First-principles data

| Compound | Space group | System | Functional | Remark | Result |
|---|---|---|---|---|---|
| C1 Si1 | P63mc | interstitial helium at a (0001) single Shockley-type stacking fault, (3,1) in Zhdanov notation,, 4H polytype, Zhdanov notation read towards the Si face, charge state 0, referenced to its most stable bulk site | PBEsol on rescaled r²SCAN geometries (VASP) | not checked against measurements | site energy at 0.3 Å from the fault center toward the anion face, next to 4 Si 0.545 eV; site energy E_site for a position adjacent to 3 Si and 3 C, offset 2.4 Å from the middle of the fault toward the cation-polar face -0.009 eV |
| As1 Ga1 | F-43m | substitutional S on the As site at the (111) extrinsic stacking fault, +1 charge state, referenced to the corresponding bulk site on the energetically favored side of the polar fault | r²SCAN (VASP) | not checked against measurements; uncertain by about 0.005 eV from the potential step across the fault | site energy ΔE in a cubic stacking environment, 1.2 Å from the centre of the planar defect towards the cation-terminated face -0.001 eV; E_site (hexagonal stacking, 2.0 Å from the fault midplane toward the anion face) -0.019 eV; site energy at 4.5 Å from the fault center toward the cation face (hexagonal stacking) -0.019 eV; E_site (cubic stacking, 5.3 Å from the fault midplane toward the anion face) -0.002 eV; E_site (cubic stacking, 8.6 Å from the fault midplane toward the anion face) 0.003 eV |
| Al | Fm-3m | interstitial nitrogen at an intrinsic stacking fault on the (111) plane, referenced to its energetically preferred bulk position | r²SCAN (VASP) | not checked against measurements | relative energy of the site adjacent to 4 aluminum atoms at a distance of 0.8 Å from the middle of the fault -0.096 eV; relative energy of the site adjacent to 4 aluminum atoms at a distance of 1.5 Å from the middle of the fault -0.056 eV; relative energy of the site adjacent to 4 aluminum atoms at a distance of 2.9 Å from the middle of the fault -0.020 eV; relative energy of the site adjacent to 4 aluminum atoms at a distance of 4.1 Å from the middle of the fault 0.034 eV; relative energy of the site adjacent to 6 aluminum atoms at a distance of 11.6 Å from the middle of the fault 0.797 eV |
| Si | P63/mmc | As substituting for Si at the I3-type (T2) stacking fault on the (0001) plane, defect charge +1, its bulk site taken as zero | r²SCAN (VASP) | not checked against measurements | site energy ΔE in a hexagonal (ABA) stacking environment, 1.2 Å from the central plane of the planar defect -0.021 eV; E_seg (cubic stacking, 2.0 Å from the fault midplane) 0.011 eV; E_seg (cubic stacking, 4.3 Å from the fault midplane) 0.010 eV; site energy ΔE in a hexagonal (ABA) stacking environment, 5.1 Å from the central plane of the planar defect -0.016 eV; site energy ΔE in a hexagonal (ABA) stacking environment, 13.8 Å from the central plane of the planar defect 0.000 eV |
| Ge | Fd-3m | interstitial Cu at the intrinsic stacking fault on (111), charge +1, relative to its lowest site in the bulk | PBEsol on rescaled r²SCAN geometries (VASP) | not checked against measurements | relative energy of the site adjacent to 6 germanium atoms at a distance of 0.0 Å from the middle of the fault -0.142 eV |
| Ga1 P1 | F-43m | In_Ga at the (111) CTB, rotation-type twin, net charge 0, vs. the equivalent bulk site | HSE06 on r²SCAN geometries (VASP) | not checked against measurements | E_site (hexagonal stacking, 1.2 Å from the fault midplane toward the anion face) -0.026 eV; site energy ΔE in a cubic stacking environment, 2.0 Å from the centre of the planar defect towards the cation-terminated face -0.012 eV |
| In1 P1 | F-43m | substitutional N on the P site at the (111) intrinsic stacking fault, defect charge 0, its bulk site taken as zero | r²SCAN (VASP) | not checked against measurements | E_site (hexagonal stacking, 0.4 Å from the fault midplane toward the anion face) 0.001 eV; site energy at 3.0 Å from the fault center toward the cation face (hexagonal stacking) -0.006 eV; E_site (cubic stacking, 3.9 Å from the fault midplane toward the anion face) 0.007 eV; E_site (cubic stacking, 10.7 Å from the fault midplane toward the anion face) 0.001 eV |
| In1 Sb1 | F-43m | substitutional Y on the In site at the (111) intrinsic stacking fault, defect charge 0, its bulk site taken as zero | HSE06 on r²SCAN geometries (VASP) | not checked against measurements | site energy at 0.5 Å from the fault center toward the cation face (hexagonal stacking) -0.099 eV; E_site (hexagonal stacking, 3.3 Å from the fault midplane toward the anion face) -0.062 eV |